compound  symmetry  case  method  remark  result
trinickel aluminide  #221  H bound to the Ni vacancy, H coordinated by 5 Ni  r²SCAN  run without spin, though r2SCAN would give the crystal moments  vibrational energy ħω of H in the fixed host (lowest of three modes) 82 meV; vibrational energy ħω of H in the fixed host (middle of three modes) 117 meV; vibrational energy ħω of H in the fixed host (highest of three modes) 117 meV
encounter complex for gas-phase conversion of RuF₅ and Zn(C₂H₅)₂ into Ru(C₂H₅)F₄ and Zn(C₂H₅)F by ligand exchange  -  2S + 1 = 4  ωB97X-D3(BJ)  spin-contaminated  Zn-F distance (bond that the reaction forms) 1.97 Å; Zn-F Mayer bond order (bond that the reaction forms) 0.34